First-principles data

KSe4S4 (I-4) | LDA | mean density of states in a window of roughly ±0.4 eV centred on E_F 0.394 states/eV per atom | frequency of the highest optical mode at Γ in the computed cell 465.4 cm^-1